Formula  Space group  measured  Theory  Result
CaSr<sub>2</sub>As<sub>2</sub>  I-42d  -  r²SCAN+rVV10  crystallographic density D<sub>x</sub> 4.01 g/cm3; formation energy with respect to competing phases 44 meV atom⁻¹; energy of cohesion 3.78 eV/atom
Th<sub>3</sub>CaP<sub>4</sub>  Pm-3m  -  r2SCAN  crystallographic density D<sub>x</sub> 7.08 g/cm3; formation energy with respect to competing phases -9 meV atom⁻¹; energy of cohesion 5.89 eV/atom; density of states at the Fermi energy 0.29 per eV per atom
ordered Nb<sub>3</sub>Sn<sub>0.25</sub>Ge<sub>0.75</sub>  P-1  -  r2SCAN  crystallographic density D<sub>x</sub> 8.37 g/cm3; formation energy with respect to competing phases 73 meV atom⁻¹; energy of cohesion 6.03 eV/atom; density of states at the Fermi energy 0.65 per eV per atom
V<sub>5</sub>Nb<sub>3</sub>O<sub>20</sub>  P1  -  r²SCAN+U  crystallographic density D<sub>x</sub> 3.60 g/cm3; formation energy with respect to competing phases 27 meV atom⁻¹
VO<sub>5</sub>As  Cc  -  r²SCAN+U  crystallographic density D<sub>x</sub> 3.91 g/cm3; formation energy with respect to competing phases -23 meV atom⁻¹
Pb<sub>2</sub>PoTe  P4/mmm  -  r²SCAN+rVV10  crystallographic density D<sub>x</sub> 8.85 g/cm3; formation energy with respect to competing phases 4 meV atom⁻¹; energy of cohesion 3.20 eV/atom
Pt<sub>2</sub>SiS<sub>6</sub>  R-3  -  r²SCAN+rVV10  crystallographic density D<sub>x</sub> 5.94 g/cm3; formation energy with respect to competing phases -22 meV atom⁻¹; energy of cohesion 4.52 eV/atom
TiSr<sub>8</sub>Sb  P4/nmm  -  r2SCAN  crystallographic density D<sub>x</sub> 2.97 g/cm3; energy of cohesion 2.38 eV/atom; density of states at the Fermi energy 0.66 per eV per atom
Ru<sub>3</sub>HfC  Pm-3m  -  r2SCAN  crystallographic density D<sub>x</sub> 12.25 g/cm3; formation energy with respect to competing phases 36 meV atom⁻¹; energy of cohesion 6.97 eV/atom; density of states at the Fermi energy 0.26 per eV per atom
Ge<sub>3</sub>As<sub>4</sub>  P-43m  -  r2SCAN  crystallographic density D<sub>x</sub> 5.27 g/cm3; energy of cohesion 3.31 eV/atom
TeO2  Cmc21  TeO2 (P41212): cohesive energy 3.57 eV per atom (heats of formation); TeO2 (paratellurite, P41212): density 5.9 g/cm³ (single crystal, 293 K)  r²SCAN+rVV10  crystallographic density D<sub>x</sub> 5.90 g/cm3; formation energy with respect to competing phases 180 meV atom⁻¹; energy of cohesion 3.67 eV/atom
Ba4Ga5AlO12Te  I-4  -  r2SCAN  crystallographic density D<sub>x</sub> 4.38 g/cm3; formation energy with respect to competing phases 22 meV atom⁻¹; energy of cohesion 5.24 eV/atom
TaCrNiB2  Imm2  -  r2SCAN  crystallographic density D<sub>x</sub> 10.49 g/cm3; formation energy with respect to competing phases 57 meV atom⁻¹; energy of cohesion 6.21 eV/atom; density of states at the Fermi energy 0.23 per eV per atom
BePtS2  P-4m2  -  r2SCAN  crystallographic density D<sub>x</sub> 6.73 g/cm3; formation energy with respect to competing phases 22 meV atom⁻¹; energy of cohesion 4.71 eV/atom
alpha-AlO<sub>2</sub>H  -  density 3.39 g/cm³ (diaspore, natural, about 1.6% SiO2 and 1.4% Fe2O3)  r2SCAN  crystallographic density D<sub>x</sub> 3.38 g/cm3; formation energy with respect to competing phases -21 meV atom⁻¹; energy of cohesion 5.40 eV/atom
Mg5ZnGa2  I4/mcm  -  r2SCAN  crystallographic density D<sub>x</sub> 3.50 g/cm3; formation energy with respect to competing phases 48 meV atom⁻¹; energy of cohesion 2.07 eV/atom; density of states at the Fermi energy 0.35 per eV per atom
Ni<sub>6</sub>CoFe  Fm-3m  -  r2SCAN  crystallographic density D<sub>x</sub> 9.04 g/cm3; formation energy with respect to competing phases 11 meV atom⁻¹; energy of cohesion 4.70 eV/atom; density of states at the Fermi energy 0.78 per eV per atom
Cr<sub>2</sub>C  Pnnm  -  r2SCAN  crystallographic density D<sub>x</sub> 6.06 g/cm3; formation energy with respect to competing phases 13 meV atom⁻¹; energy of cohesion 4.85 eV/atom; density of states at the Fermi energy 0.30 per eV per atom
VRu<sub>2</sub>O<sub>6</sub>  P4<sub>2</sub>/mnm  -  r2SCAN  crystallographic density D<sub>x</sub> 6.31 g/cm3; formation energy with respect to competing phases 30 meV atom⁻¹; energy of cohesion 5.46 eV/atom; density of states at the Fermi energy 0.34 per eV per atom
ScGeSe3  R-3  -  r2SCAN  crystallographic density D<sub>x</sub> 4.53 g/cm3; formation energy with respect to competing phases 12 meV atom⁻¹; energy of cohesion 4.21 eV/atom
Ir<sub>3</sub>LaO<sub>6</sub>  C2/m  -  r2SCAN  crystallographic density D<sub>x</sub> 9.84 g/cm3; energy of cohesion 5.63 eV/atom
MnCu2  I4/mmm  -  r2SCAN  crystallographic density D<sub>x</sub> 8.03 g/cm3; formation energy with respect to competing phases 15 meV atom⁻¹; energy of cohesion 3.72 eV/atom; density of states at the Fermi energy 0.27 per eV per atom
SnIrHf  F-43m  -  r2SCAN  crystallographic density D<sub>x</sub> 12.81 g/cm3; formation energy with respect to competing phases -32 meV atom⁻¹; energy of cohesion 6.38 eV/atom; density of states at the Fermi energy 1.18 per eV per atom
TiHfBiTlO<sub>6</sub>  R3m  -  r2SCAN  crystallographic density D<sub>x</sub> 8.79 g/cm3; formation energy with respect to competing phases 86 meV atom⁻¹; energy of cohesion 5.76 eV/atom
HfOSe  P2<sub>1</sub>3  -  r²SCAN+rVV10  crystallographic density D<sub>x</sub> 9.38 g/cm3; formation energy with respect to competing phases 46 meV atom⁻¹; energy of cohesion 6.74 eV/atom
GeSe<sub>2</sub>  Ibam  GeSe2 (amorphous): density 4.16 g/cm³ (293 K)  r²SCAN+D4  crystallographic density D<sub>x</sub> 4.31 g/cm3; formation energy with respect to competing phases 37 meV atom⁻¹
AlAs<sub>7</sub>  P2<sub>1</sub>2<sub>1</sub>2<sub>1</sub>  -  r²SCAN+rVV10  crystallographic density D<sub>x</sub> 4.43 g/cm3; energy of cohesion 3.13 eV/atom
Co<sub>3</sub>Mn<sub>3</sub>Ge<sub>2</sub>P  P-62m  -  r2SCAN  crystallographic density D<sub>x</sub> 7.74 g/cm3; formation energy with respect to competing phases 8 meV atom⁻¹; energy of cohesion 4.26 eV/atom; density of states at the Fermi energy 0.37 per eV per atom
Ti<sub>4</sub>La<sub>2</sub>O<sub>11</sub>  P6<sub>3</sub>  -  r2SCAN  crystallographic density D<sub>x</sub> 5.53 g/cm3; formation energy with respect to competing phases 52 meV atom⁻¹; energy of cohesion 6.89 eV/atom
PdLaAs  P6<sub>3</sub>/mmc  -  r2SCAN  crystallographic density D<sub>x</sub> 7.90 g/cm3; formation energy with respect to competing phases -51 meV atom⁻¹; energy of cohesion 5.03 eV/atom; density of states at the Fermi energy 0.12 per eV per atom
WBi<sub>4</sub>O<sub>8</sub>Te  Pnc2  -  r2SCAN  crystallographic density D<sub>x</sub> 9.30 g/cm3; formation energy with respect to competing phases 7 meV atom⁻¹; energy of cohesion 4.53 eV/atom
Mo<sub>3</sub>Se<sub>4</sub>  R-3  density 6.81 g/cm³ (rhombohedral Chevrel phase)  r²SCAN+rVV10  crystallographic density D<sub>x</sub> 6.70 g/cm3; energy of cohesion 4.71 eV/atom; density of states at the Fermi energy 0.648 per eV per atom